Calculated properties

crystal & symmetry & system & theory & calculated VBM–CBM gap [eV] \\
\hline
Co$_3$Fe (1 1 0) surface & P4/mmm & d$_{slab}$ = 3.5 Å & PBE & 0.00 \\